DFT results

TASK predicts that ordered In₀.₇₅Ga₀.₂₅Se (Cm, No. 8) has a hole effective mass mh* harmonically averaged over directions of 0.349 m_0.